DFT results

With TASK, we obtain for vacant O site near the boundary between non-crystalline Al$_{2}$O$_{3}$ and non-crystalline SiO$_{2}$ (d = 5.9 Å from interface 2 into a-SiO$_{2}$, local coordination 2 × Si) (remark: one site in one model; a metastable level in HSE06; not converged with the cell's size; the same calculation in HSE06 missed its lab check) an E$_{t}$ − E$_{v}$ (+2/+1), a-Al$_{2}$O$_{3}$ of 2.29 eV and an E$_{t}$ − E$_{v}$ (+1/0), a-Al$_{2}$O$_{3}$ of 0.01 eV.